{"compound": "tetragonal VRe2(001)", "space_group": "#139", "method": "DFT (r2SCAN)", "surface formation energy [J m⁻²]": 3.6}
{"compound": "Ga16Sn7GeO40", "space_group": "Pmm2", "method": "r²SCANh", "formation energy [eV per atom]": -1.9}